DFT results

formula; symmetry; system; theory; remark; theoretical bandgap [eV]; observed
HfSeTe; No. 156; -; LDA (VWN); -; 0.00; -
Li2NbPO6; R3; -; DFT (PBE); -; 3.17; -
rhombohedral barium titanate; -; +2% [0001] uniaxial strain; hybrid DFT (HSE06); -; 4.16; unstrained BaTiO3 (perovskite, P4mm): band gap = 3.3 eV (approximate)
Ta3VO10; No. 6; -; HSEsol; -; 2.25; -
HfSSe; No. 187; -; PBE+D3(BJ); -; 0.00; -
K2Zn3P2Br2; Ima2; +4.5% shear strain between [001] and [100]; DFT (PBE); -; 2.17; -
ZnHfF6; Fm-3m; -; DFT (PBE); -; 6.20; -
Ag2I3; No. 167; P = 8 GPa; DFT (PBE); -; 0.00; -
Hf3Pt; No. 194; P = 2.5 GPa; DFT (PBE); -; 0.00; -
MoGeSi; No. 107; under biaxial strain of +2.4% in the (001) plane; AM05; -; 0.00; -
Ba2Al4AsP3; P21; -1.5% uniaxial strain along [100]; hybrid DFT (HSE06); -; 1.57; -
InGaAlN3; No. 8; under biaxial strain of +2.4% in the (010) plane; HSE06@PBE; -; 1.86; -
KNaTaNbO6; Pmmm; -; WC; -; 1.79; -
Zr4TiN5; No. 166; -; DFT (r2SCAN); -; 0.00; -
Pb2HfTiO6; No. 160; -; GW (G0W0@PBE); doubtful: differences from other cells or methods may come from unequal k-meshes, smearings or other settings; 3.79; -
Zn2SSe; No. 156; under biaxial strain of +3% in the (0001) plane; DFT (LDA); -; 1.33; -
titanium nitride; -; -2% [001] uniaxial strain; DFT (LDA); -; 0.00; unstrained TiN (rock-salt (B1), Fm-3m): band gap = 0 eV (a metal, no gap)
Al3PAs2; No. 156; under biaxial strain of +0.5% in the (11-20) plane; HSE06@PBE; -; 2.02; -
Ba2SrHf3O9; No. 164; -; HSE06@PBE; -; 5.36; -
zinc-blende SiGe; F-43m; -; HSEsol; -; 1.11; Si0.5Ge0.5 (alloy, amorphous): optical gap = 1.43 eV (film, hydrogenated a-Si,Ge:H, about 50 at.% Ge, magnetron sputtered, Tauc plot)
SrSnBr4; No. 129; -; PBE0@PBE; -; 4.11; -
GeSi3; No. 115; -; HSEsol; -; 0.85; -
CaMgF4; No. 31; with the lattice vectors of SrMgF4; HSE06@PBE; -; 7.76; -
CuPt; No. 123; P = 6 GPa; AM05; -; 0.00; -